Computed values

crystal	space group	case	theory	remark	result
rhombohedral Sr2NiGa	R3m	-	r2SCAN meta-GGA	-	ρ_calc 3.95 g cm⁻³; E_compound − E_competing phases 18 meV per atom; atomization energy per atom 3.06 eV/atom; D(EF) 0.88 per eV per atom
HoVO4	I41/amd	(100) surface	r²SCAN+rVV10	4f levels left out	CBM depth below vacuum (semi-local functional) 4.71 eV; ionization potential (semilocal DFT) 8.03 eV